DFT results

r²SCAN+D3(BJ)-ATM predicts that C6H8FNSe2 in P41 has an orientationally averaged effective hole mass (harmonic average) of 2.571 m_0.
r²SCAN+D3(BJ) predicts that scandium thiophosphate in P-1 has a cell length a of 6.187 Å, a unit cell dimension b of 6.433 Å, a c lattice constant of 6.642 Å, a mass density of 2.600 g/cm3, a ⟨d_NN⟩ of 2.115 Å and a shortest P nearest-neighbour distance of 1.997 Å.
PET-OMat-S (machine-learned potential) gives CuFeCl3Br in P1 a formation energy from the elements of -0.83 eV atom⁻¹.
sX-LDA predicts that a sheet of Cd2SeTe (remark: doubtful: this k-mesh is coarse for a metal) has a workfunction of 5.04 eV.
MACE-MPA-0 (machine-learned potential) gives KLaIn2Cl6 in R3 a volume of 36.8 Å3/atom.
PBEsol+DMFT predicts that Ti2Rh2Co2ZnAl in Pmmm has a maximum PM-phase persistent d-shell moment of 0.304 μB, a maximum equal-time d-shell moment of 1.577 μB and a quasiparticle mass enhancement of 1.446.
r2SCAN meta-GGA predicts that BaPdSiGe2 in I4mm (+2.25% biaxial strain in the (001) plane) has a DOS near E_F (about ±0.2 eV) of 0.379 states/eV per atom, a strain energy E_s of 8.749 meV atom⁻¹ and a ⟨σ_∥⟩ (tension positive) of 2.950 GPa.
DFT (PBEsol) gives CsTlRuCl6 in F-43m a DOS near E_F (about ±0.2 eV) of 0.679 states/eV per atom, an electron spin polarization in an energy window around E_F of -99.96 % and a highest spin magnetic moment among all atomic sites of 1.349 μB.
AM05 gives Nb3Pt2 in I4/mmm (remark: doubtful: it includes the strain energy of another functional's geometry) a formation energy from the elements of -0.42 eV atom⁻¹.
PBEsol+D3(BJ) predicts that Cs2Rb2AgAuP2 in C2 has an orientationally averaged effective hole mass (harmonic average) of 1.604 m_0.
PBEsol+D3 predicts that indium gallium zinc oxide in R3m (+1.5% biaxial strain in the (10-10) plane, other dimensions held) has an orientationally averaged effective hole mass (harmonic average) of 1.083 m_0.
r²SCAN+SOC gives MgLa2Cu3Al4 in P-4m2 a calculated E_g of 0.00 eV.